Simulation summary

compound; space group; system; method; optical gap (first bright exciton, based on the HSE06 fundamental gap) [eV]
CsBaCl3; No. 62; gap: HSE06; the Bethe-Salpeter equation (on r2SCAN's bands, from HSE06's gap); 5.47